Computed values

An H atom (neighbours Zn at 1.65 Å (which has 3 O), Ga at 1.70 Å (4 O); nearest O at 2.43 and 2.44 Å) at an O vacancy holding one H (charge 0; as H on metal; the missing O was bonded to 1 In, 1 Ga and 1 Zn; nearest metals Zn at 1.4 Å, Ga at 2.0 Å, In at 3.0 Å, In at 3.2 Å and Ga at 3.3 Å) in amorphous InGaZnO4 (cooled at 270 K/ps) was studied in DFT-r2SCAN (remark: a learned potential made the glass; it may ionize in a larger cell; this form is never the stable one in HSE06), where its site-projected s spin magnetisation (PAW sphere) equals 0.004 electrons.